DFT results

AlN in the flat-layer P6_3/mmc-type hexagonal structure (planarity imposed), 25% of cation sites occupied by B, relaxed lattice parameters and positions (zero stress), one Al36B12N48 SQS, no configurational averaging by GGA-PBEsol (remark: not checked against measurements) => energy relative to the wurtzite phase 280.6 meV per formula unit
α-Al2O3 (R-3c, #167), lanthanum incorporated on the aluminum sublattice (La_Al), charge +2, spin 1, about C1 symmetry, nucleus: O with 4 Al at 1.86 to 1.99 Å, 2.57 Å from the atom with the most spin by HSE06 hybrid DFT => net p spin on the atom (in its PAW sphere) 0.030 electrons
uncovered (110) face of molybdenum, surface Mo atom (bonded to 10 Mo, and to Al of the adsorbate; 0.1 Å below the adsorbate-free surface's top heavy atom; one of 2 alike) beside the adsorbed product of the step AlMe3 → AlMe2* + Me*, adsorption density 0.89 nm⁻² by PBEsol ΔSCF on r²SCAN+rVV10 geometries (remark: its lab check passed, but had no case like this; the product may have lower forms) => core-level Mo 3d5/2 binding energy (from the Fermi level, calibrated to one measured line) 227.50 eV, core-level Mo 3d5/2 binding-energy shift (relative to the substrate's own line) -0.40 eV
gaseous TiCl, name: titanium monochloride by r²SCAN-D4//ωB97X-D3(BJ) (remark: not checked against measurements) => adiabatic ionization energy 7.18 eV, vertical electron affinity 0.86 eV, adiabatic electron affinity 0.88 eV, anion vertical detachment energy 0.96 eV
AlN(10-10) (clean surface), surface N atom (bonded to 3 Al, and to Mo of the adsorbate; 0.1 Å above the adsorbate-free surface's top heavy atom) beside reacted MoO2Cl2 (split into ClMoO2 (on Al and N) and Cl (on Al)), adsorption density 1.08 nm⁻² by r²SCAN ΔSCF on r²SCAN+rVV10 geometries (remark: its lab check passed, but had no case like this; other products may be lower) => core-level N 1s binding energy (from the vacuum level of the adsorbate-free surface, calibrated to one measured line) 401.08 eV, core-level N 1s binding-energy shift (relative to the substrate's own line) -0.03 eV, initial-state part of the N 1s shift (relative to the substrate's own line) 0.23 eV, final-state (screening) part of the N 1s shift (relative to the substrate's own line) -0.26 eV
RuCl2(CO)2(a) → RuCl2(CO)(a) + CO(a) on iodine-precovered ruthenium (0001) at 4.9 I nm⁻², supercell area of 1.02 nm² by r²SCAN+rVV10//rev-vdW-DF2 (remark: this method puts whole depositions too far uphill) => reaction energy (each species adsorbed separately) -1.27 eV
gas-phase ion-pair formation e⁻ + GaMe(OSiH3) → GaMe⁺ + SiH3O⁻ + e⁻ by r²SCAN-D4//ωB97X-D3(BJ) (remark: not checked against measurements) => thermochemical threshold energy at 0 K 7.85 eV
monoclinic HfO2 (P21/c), interstitial O, net spin 0 μB at charge +2 and 1 μB at charge +1 by DD-r²SCAN (remark: a lower electronic state was found; such values missed their lab check) => relaxation energy (charge +2, from the geometry of charge +1) 1.74 eV, Huang Rhys factor (charge +2, from the geometry of charge +1) 32, effective phonon energy (charge +2, along the +2/+1 configuration coordinate) 51 meV, relaxation energy (charge +1, from the geometry of charge +2) 4.11 eV, Huang Rhys factor (charge +1, from the geometry of charge +2) 140, effective phonon energy (charge +1, along the +2/+1 configuration coordinate) 27 meV
B2H6(ads) on bare β-phase Ga2O3(010), coverage 0.73 per nm², reacted: split into B2H5 (on O) and H (on Ga), 1 B-H bond opened by RPBE-D3//r²SCAN+rVV10 (remark: not checked against measurements; the surface is metastable, as it has a lower form; other products may be lower) => reactive adsorption energy from the gas (negative if exothermic) -2.44 eV
splitting of a free, rearranged Mo(O)HCl⁺ ion into neutral MoHCl and a singly charged oxygen cation by ωB97M-V//ωB97X-D3(BJ) (remark: not checked against measurements) => dissociation energy at 0 K 11.83 eV
bare C54-TiSi2(001), reaction Hf(NEtMe)4 → Hf(NEtMe)3* + NEtMe* (with further changes of bonds; Hf(NEtMe)4 = tetrakis(ethylmethylamido)hafnium), 1.57 nm² cell by r²SCAN+rVV10 (remark: this method missed its lab check on barriers; includes a rearrangement of the surface; other bonds change too; the saddle may be that of another motion; the slab has a lower form) => activation barrier (from the adsorbed state) 0.56 eV
gas-phase oxidative addition MoCp(CO)(NO) + Si2H6 → Mo(SiH3)2Cp(CO)(NO) by r²SCAN-D4//ωB97X-D3(BJ) (ωB97X-V for some structures) (remark: the same calculation in ωB97M-V missed its lab check on transition metals' reaction enthalpies) => reaction enthalpy at 298 K -181.5 kJ/mol